Ir2NiO5 (Cmc21) was studied in r2SCAN+U, where its density equals 10.47 g/cm³, its energy above competing phases equals 61 meV/atom and its states at Fermi level equals 0.36 per eV per atom.

Within r2SCAN+rVV10, Hf2Ni3Cu4Cd2Zn (Cmc21) is found to have a net moment of 0.00 μB/atom.

Within r2SCAN+rVV10, BiRh3S6 (P21/c) is found to have an energy above competing phases of 40 meV/atom.

Within r2SCAN+rVV10, PbRb2Sn (C2/c) is found to have an energy of formation of -0.35 eV/atom.

Co2CuGe3 (Pnma) was studied in DFT (r2SCAN), where its density equals 8.22 g/cm³, its energy above competing phases equals 49 meV/atom, its cohesive energy equals 4.18 eV/atom and its states at Fermi level equals 0.30 per eV per atom.

In2TeS5 (P-1) was studied in r2SCAN+rVV10, where its volume equals 23.8 Å³/atom.

Within DFT (r2SCAN), Co2PtSc (Pmmn) is found to have a volume of 14.8 Å³/atom.

Cu2FPSe4 (Fmm2) was studied in r2SCAN+rVV10, where its energy of formation equals -0.52 eV/atom.

Within DFT (r2SCAN), ZnGeSb2 (P-4m2) is found to have a bulk modulus of 53 GPa.

InTe2 (P1) was studied in r2SCAN+rVV10, where its volume equals 35.6 Å³/atom.

Ti8Co2CuC8 (I4/mmm) (double counting: fixed, bands: r2scan, kelvin: 600) was studied in r2SCAN+DMFT at 600 K with a fixed double counting, where its magnetic ions' share of the states at the poorer edge of the gap by DMFT, taken as 0 if there is no gap or a wide band sets it equals 0.00 %.

LaFe4Al8 (P1) was studied in DFT (r2SCAN), where its energy of formation equals -0.31 eV/atom.

Ba2Sc2Se5 (P-3m1) was studied in DFT (r2SCAN), where its density equals 4.72 g/cm³, its energy above competing phases equals 191 meV/atom and its cohesive energy equals 4.75 eV/atom.

The (010) facet of BaO8V3 (P21/m) was studied in DFT (r2SCAN), where its surface energy equals 0.64 J/m2.

Ta2Fe3Ge (P63/mmc) was studied in DFT (r2SCAN), where its net moment equals 0.00 μB/atom.

CO5Te (C2/c) was studied in r2SCAN+rVV10, where its calculated band gap equals 2.56 eV.

Within r2SCAN+rVV10, nickel(III) sulfide (Pmmn) is found to have a density of 3.94 g/cm³, a cohesive energy of 4.11 eV/atom and a states at Fermi level of 0.063 per eV per atom.

CaLaMgO6Ta (P21) was studied in r2SCAN+U, where its density equals 6.47 g/cm³.

Within r2SCAN+rVV10, beta-silver iodate is found to have a calculated band gap of 2.68 eV. Experiment gives AgIO3 (Pca21) a band gap of 3.4 eV (approximate value).

The (001) facet of Al2FeGe (P42/mnm) was studied in DFT (r2SCAN), where its surface energy equals 1.45 J/m2.

Within DFT (r2SCAN), Ga5O4Ru (P-1) is found to have a calculated band gap of 0.00 eV.

The (111) surface of ZrNbFe2Co2AlSn (P-4m2) was studied in r2SCAN+rVV10, where its surface energy equals 2.43 J/m2.

Co4Zn (R-3m) was studied in DFT (r2SCAN), where its shear modulus equals 86 GPa and its Young's modulus equals 224 GPa.

CaCoCrWSe6 (P1) was studied in DFT (r2SCAN), where its volume equals 22.2 Å³/atom.